DFT results

At the DFT (PBEsol) level, Cr₃Si (space group Fm-3m) (remark: without LO-TO splitting) shows a highest phonon wavenumber at q = 0 (without LO–TO splitting) of 390 cm⁻¹.
According to MACE-MPA-0 (machine-learned potential), TaPt₆Sb (space group P4/mmm) (remark: without LO-TO splitting) has a highest phonon wavenumber at q = 0 (without LO–TO splitting) of 157 cm⁻¹.
According to MACE-MPA-0+D3(BJ) (machine-learned potential), Ca₂CrTaO₆ (space group C2/m) (remark: without LO-TO splitting) has a highest phonon wavenumber at q = 0 (without LO–TO splitting) of 838 cm⁻¹.
According to DFT (PBEsol), Ag₂AlInO₄ (space group P2/m) (remark: without LO-TO splitting) has a highest phonon wavenumber at q = 0 (without LO–TO splitting) of 643 cm⁻¹.
According to DFT (PBEsol), Rb₂Pt₃S₄ (space group Fmmm) (-3% equibiaxial strain in (001), other strain components zero) (remark: without LO-TO splitting) has a highest phonon wavenumber at q = 0 (without LO–TO splitting) of 393 cm⁻¹.
According to PET-OMat-S (machine-learned potential), Mg₃CdHf₄Au₆ (space group Pm) (remark: without LO-TO splitting) has a highest phonon wavenumber at q = 0 (without LO–TO splitting) of 282 cm⁻¹.
At the PET-OMat-S (machine-learned potential) level, IrCuNi₂Al₄ (space group R-3m) (remark: without LO-TO splitting) shows a highest phonon wavenumber at q = 0 (without LO–TO splitting) of 333 cm⁻¹.
At the hybrid DFT (HSE06) level, HfAlN (space group P4/nmm) (remark: without LO-TO splitting) shows a highest phonon wavenumber at q = 0 (without LO–TO splitting) of 538 cm⁻¹.